DFT results

Mg-Hf-Ir compound Mg5HfIr6 in Cmmm by r2SCAN -> avg. Bader vol. (Mg) 4.8 Å³, avg. Bader vol. (Hf) 11.5 Å³, avg. Bader vol. (Ir) 24.4 Å³
PaHg3S2Cl6 in C2/m by r²SCAN+rVV10 -> avg. Bader vol. (Hg) 24.8 Å³, avg. Bader vol. (Pa) 19.1 Å³, avg. Bader vol. (S) 25.4 Å³, avg. Bader vol. (Cl) 30.5 Å³
MnGeS3O12 in R3c by r²SCAN+U -> avg. Bader vol. (Mn) 10.5 Å³, avg. Bader vol. (Ge) 6.0 Å³, avg. Bader vol. (S) 3.4 Å³, avg. Bader vol. (O) 14.9 Å³
silver copper iridium fluoride AgCuIrF6 in P4_2nm by r2SCAN -> avg. Bader vol. (Ag) 17.6 Å³, avg. Bader vol. (Cu) 10.5 Å³, avg. Bader vol. (Ir) 13.9 Å³, avg. Bader vol. (F) 13.2 Å³
cesium copper technetium bromide CsCuTcBr6 in P312 by r²SCAN+rVV10 -> avg. Bader vol. (Cs) 39.3 Å³, avg. Bader vol. (Cu) 12.5 Å³, avg. Bader vol. (Tc) 14.0 Å³, avg. Bader vol. (Br) 35.1 Å³
lithium indium hafnium bromide LiInHfBr6 in P-31c by r²SCAN+rVV10 -> avg. Bader vol. (Li) 3.8 Å³, avg. Bader vol. (In) 30.4 Å³, avg. Bader vol. (Hf) 12.6 Å³, avg. Bader vol. (Br) 38.7 Å³
manganese cobalt zinc carbide MnCo2ZnC in P4/mmm by r2SCAN -> avg. Bader vol. (Mn) 10.4 Å³, avg. Bader vol. (Co) 11.3 Å³, avg. Bader vol. (Zn) 13.6 Å³, avg. Bader vol. (C) 8.7 Å³
Al6Ca4PoO12 in I-43m by r2SCAN -> avg. Bader vol. (Ca) 14.3 Å³, avg. Bader vol. (Al) 3.5 Å³, avg. Bader vol. (Po) 73.0 Å³, avg. Bader vol. (O) 19.7 Å³